DFT results

* TiFePd6 [P4/mmm]: r²SCAN+rVV10 (remark: the magnetic order is undecided) max. atomic moment 3.64 Bohr magnetons, net magnetization 0.47 T, absolute spin polarisation at the Fermi level 20 %, E(lowest non-FM order) − E(FM) 6 meV per magnetic atom
* Rb3SbSe4(210) surface [Pnma]: r²SCAN+rVV10 specific surface energy 0.3 J m-2
* zircon-type CaCrO4(100) surface, no spin: r²SCAN E_vac − E_VBM 7.7 eV
* YPdGa [Pnma]: r²SCAN average volume per atom 20 A^3/atom
* Ca2HfO4 [Pbca]: PBE0 average volume per atom 14 A^3/atom
* Sc2In4O9 [P-3c1]: Boltzmann equation in r²SCAN off-diagonal share of κ_lat at 300 K with the r2SCAN meta-GGA 5.00 %, κ_L,max/κ_L,min at 300 K (r2SCAN, BTE) 1.00, r2SCAN BTE phonon thermal conductivity κ_ph in the direction of poorest heat conduction at 300 K 10.38 W/m·K, mean relative phonon linewidth at 300 K (r2SCAN) 1.8 %, orientation-averaged phonon thermal conductivity at 300 K from r²SCAN Boltzmann transport calculations 10.41 W/m·K
* AcAl3 [P63/mmc]: r²SCAN E_form -0.4 eV atom⁻¹
* K4MgMo3O12 [P-1]: r²SCAN K_0 27 GPa
* pyrite-type MgTe2 [Pa-3]: r²SCAN+rVV10 net magnetic moment μ 0.0 μ_B/atom
* PtVO3 [P-1], temperature: 300, mass of: Pt, mass: 58.7: Boltzmann equation in r²SCAN+U, with Pt's mass set to 58.7 (remark: without scattering by spins) κ_ph along b (300 K, Peierls–Boltzmann equation, r²SCAN+U, mass substitution on one element) 5.12 W/m·K, c-axis lattice thermal conductivity at 300 K from the Boltzmann transport equation in r2SCAN+U with the atomic mass of one element modified 7.97 W/m·K
* V3Cr3Si2 [R32]: r²SCAN K_0 239 GPa
* Zr8O2N3 [C2/m]: r²SCAN intraband plasma energy at the r2SCAN level 2.74 eV, 300 K resistivity of 8-nm-wide square nanowires calculated with the r²SCAN functional 75.4 uOhm cm, Ziman resistivity ρ_e-ph at T = 77 K (r²SCAN) 8.44 uOhm cm, Drude momentum relaxation time at T = 300 K calculated with r²SCAN 8.1 fs, temperature coefficient of resistivity (TCR) due to electron-phonon scattering at 300 K, calculated with r2SCAN 0.408 % per K, resistivity anisotropy ρ_max/ρ_min (r2SCAN) 1.88
* MgAl2SiN4 [Pmn21]: r²SCAN net magnetic moment μ 0.0 μ_B/atom
* CuMgVO4 [Cmcm]: r²SCAN0 calculated smallest direct gap 3.97 eV, mass density 4.43 g/cm3, energy above the convex hull of competing phases 73 meV/atom
* HoAsO4 [I41/amd]: r²SCAN mass density 6.53 g/cm3, energy above the convex hull of competing phases -302 meV/atom
* MnPdSeO6 [P-31c]: PBEsol+DMFT at 600 K with no U on the anions, paramagnetic, at long wavelengths DMFT refractive index n in the long-wavelength limit 2.79
* VTcAl [P-3m1]: r²SCAN net magnetic moment μ 0.0 μ_B/atom
* MAX-phase Hf2AlC: PBEsol average volume per atom 16 A^3/atom
* Ca2CoTeO6 [P21/c]: r²SCAN+U phonon mean free path at 50% cumulative lattice thermal conductivity at 300 K (BTE, r2SCAN+U) 24.8 nm, r2SCAN+U BTE 4ph share of heat-carrying phonon scattering at T = 300 K 8.9 %
* LaGaSe2 [R-3m], temperature: 600, bands: hse06, carriers: holes, doping: 19: AMSET without the carriers' screening of phonons (r²SCAN's bands fitted to HSE06's, with spin-orbit coupling) AMSET thermopower at 600 K for 10¹⁹ cm⁻³ hole doping 229 μV/K, maximum p-type power factor at 600 K from AMSET 2.2 μW/(cm K²), maximum p-type power factor along the best axis at 600 K from AMSET 2.3 μW/(cm K²), p-type power factor anisotropy at 600 K (AMSET, best-axis peak over worst-axis value at the same doping) 1.1, ZT_max (p-type, T = 600 K, κ_ph assumed) 0.11
* SnTa2Se4 [Imm2]: G0W0@r²SCAN G0W0 electron lifetime at 2 eV 7.8 fs, inelastic mean free path (IMFP) of 2 eV electrons from G₀W₀ 2.2 nm, inelastic mean free path (IMFP) of 5 eV electrons from G₀W₀ 0.8 nm, τ_h at 2 eV (G₀W₀) 10.3 fs, G0W0 hole inelastic mean free path at 2 eV 3.15 nm
* CsBiMnCl6(11-21) surface [P312]: r²SCAN+U+rVV10 specific surface energy 0.3 J m-2
* PbNb8O14 [Pbam]: r²SCAN E_form -2.6 eV atom⁻¹
* K2Zn3O4 [C2/c]: r²SCAN K_0 60 GPa